DFT results

| crystal | symmetry | case | theory | result |
|---|---|---|---|---|
| monoclinic TaNi4Ga | C2/m | - | r2SCAN | absorption cross section per unit volume of a small sphere in water from 400 to 700 nm 11 μm²/μm³; absorption cross section per unit volume of a small sphere in water from 700 to 1350 nm 5.5 μm²/μm³ |
| trigonal Ba2YCr2F11 | P32 | - | HSE06 | highest Cr on-site moment magnitude within atom-centered spheres 3.09 μB |
| monoclinic Sr2Ag3Sn2 | C2/m | - | r2SCAN | 4d orbital population per Ag atom (occupied states) 9.9; band center ε_4d − E_F of occupied Ag states -4.89 eV; 5s orbital population per Sn atom (occupied states) 1.7; band center ε_5s − E_F of occupied Sn states -7.18 eV; 5p orbital population per Sn atom (occupied states) 3.6; band center ε_5p − E_F of occupied Sn states -2.07 eV |
| tetragonal Ti4IrPd | P4/mmm | - | r2SCAN | absorption cross section per unit volume of a small sphere in water from 400 to 700 nm 13 μm²/μm³; absorption cross section per unit volume of a small sphere in water from 700 to 1350 nm 3.9 μm²/μm³ |
| monoclinic K3IrF7 | Cm | 193Ir Mössbauer spectrum | r2SCAN | iridium isomer shift referenced to metallic iridium -1.64 mm/s |
| monoclinic Mg4Rh2Bi5 | P2/m | - | r2SCAN | Rh-site V_zz -2.03 ×10²¹ V/m²; (V_xx − V_yy)/V_zz at the Rh site 0.95 |
| cubic TaFe2Ru | F-43m | - | r2SCAN | interband contribution to ε_2 at 3 eV 17; interband contribution to ε_2 at 5 eV 13 |
| monoclinic AcCrO4Br | C2/m | - | HSE06 | calculated E_g 2.07 eV |